First-principles data

LaPt3B in P4mm by GGA-PBEsol (remark: without LO-TO splitting) => top optical phonon 574 cm-1
C16H20S2 in P-1 by r2SCAN+D3(BJ) (remark: without LO-TO splitting) => top optical phonon 3205 cm-1
Ba6As3P in Cm by PET-OMAD-S (machine-learned potential) (remark: without LO-TO splitting) => top optical phonon 191 cm-1
Cs3Cu2I in P4/mmm by DFT-LDA (remark: without LO-TO splitting) => top optical phonon 148 cm-1
Zn2SiO4 in I-42d by GGA-PBEsol (remark: without LO-TO splitting) => top optical phonon 909 cm-1
NaLiCa2I6 in R3 by PET-OMat-S (machine-learned potential) (remark: without LO-TO splitting) => top optical phonon 201 cm-1
BaZnBiH (barium zinc bismuth hydride) in P3m1 by GGA-PBEsol (remark: without LO-TO splitting) => top optical phonon 1212 cm-1
AlIn3P2Sb2 in Amm2 by PET-OMAD-S (machine-learned potential) (remark: without LO-TO splitting) => top optical phonon 357 cm-1
TiCr2RuC2 (titanium chromium ruthenium carbide) in P63/mmc by PET-OMat-S (machine-learned potential) (remark: without LO-TO splitting) => top optical phonon 692 cm-1
Cu4NiAl5 intermetallic in P4/mmm by PET-OMat-S (machine-learned potential) (remark: without LO-TO splitting) => top optical phonon 335 cm-1
B2PAs in P3m1, ε_biax = -1.2% in the (0001) plane by GGA-PBEsol (remark: without LO-TO splitting) => top optical phonon 772 cm-1
MnFeNi6 intermetallic in P4/mmm by MACE-MPA-0 (machine-learned potential) (remark: without LO-TO splitting) => top optical phonon 268 cm-1